D0a NbNi3, [100] axis strained uniaxially by -3% by PET-OMAD-S (machine-learned potential) => energy relative to the unstrained cell 9.762 meV/atom, uniaxial stress, positive in tension -8.892 GPa
W4Ni (I4/m), -1% biaxial strain in the (001) plane by MACE-MPA-0 (machine-learned potential) => energy relative to the unstrained cell 2.225 meV/atom, mean in-plane stress, positive in tension -2.310 GPa
NiAuSn8 (C222), (001) plane strained biaxially by -2% by DFT (PBEsol) (remark: doubtful) => energy relative to the unstrained cell 9.140 meV/atom
La2AgAs2O (C2/m), -0.8% uniaxial strain along [001] by r2SCAN meta-GGA => energy relative to the unstrained cell 0.143 meV/atom, uniaxial stress, positive in tension -0.262 GPa
Cs2SiH6 (Fm-3m), [001] axis strained uniaxially by -2% by r2SCAN meta-GGA => energy relative to the unstrained cell 0.534 meV/atom, uniaxial stress, positive in tension -0.429 GPa
Mn3B4 (Immm), (100) plane strained biaxially by -1.6% by MACE-MPA-0 (machine-learned potential) => energy relative to the unstrained cell 7.534 meV/atom, mean in-plane stress, positive in tension -10.11 GPa
Sc4Zr2Al2SiC (I4/mmm), [100] axis strained uniaxially by -3.6% by PET-OMat-S (machine-learned potential) => energy relative to the unstrained cell 10.32 meV/atom, uniaxial stress, positive in tension -4.448 GPa
rhombohedral Bi, [11-20] axis strained uniaxially by -1.5% by DFT (PBEsol) => energy relative to the unstrained cell 1.305 meV/atom, uniaxial stress, positive in tension -0.763 GPa
CsRbH2 (P4/mmm), +2.4% biaxial (110) strain at constant perpendicular cell length by AM05 => energy relative to the unstrained cell 2.560 meV/atom, mean in-plane stress, positive in tension 0.633 GPa
Li7TaO6 (R3), strained +1.5% in shear between [0001] and [11-20] by PET-OMat-S+D3(BJ) (machine-learned potential) => energy relative to the unstrained cell 0.529 meV/atom, shear stress 1.251 GPa
Y2Si2O7 (P21/m), (001) plane strained biaxially by +2% by r2SCAN meta-GGA => energy relative to the unstrained cell 6.849 meV/atom, mean in-plane stress, positive in tension 4.420 GPa
Cu2Sb-type MnAlGe, [100] axis strained uniaxially by -1% by r2SCAN meta-GGA (remark: doubtful) => energy relative to the unstrained cell 0.591 meV/atom, uniaxial stress, positive in tension -1.207 GPa
CdZn4S2Se3 (R3m), (0001) plane strained biaxially by +2.4% by Stillinger-Weber (force field) => energy relative to the unstrained cell 10.44 meV/atom, mean in-plane stress, positive in tension 3.098 GPa
laitakarite (Bi4Se3), [11-20] axis strained uniaxially by -1.2% by GFN1-xTB (tight binding) => energy relative to the unstrained cell 0.639 meV/atom, uniaxial stress, positive in tension -0.621 GPa
α-AgGaO2 (R-3m), [0001] axis strained uniaxially by +1.6% by WC => energy relative to the unstrained cell 3.663 meV/atom, uniaxial stress, positive in tension 6.035 GPa
Sn3PbO8 (Pm), (001) plane strained biaxially by +2% by DFT (PBEsol) => energy relative to the unstrained cell 5.603 meV/atom, mean in-plane stress, positive in tension 3.763 GPa